According to r2SCAN+D3(BJ), CuSiP2 (space group I-42d) has a ΔEf of -0.2 eV atom⁻¹.
According to rev-vdW-DF2, W2TiMoSi4 (space group Pmm2) has a density of electronic states g(E) within roughly 0.4 eV on either side of the Fermi level of 0.510 states/eV per atom.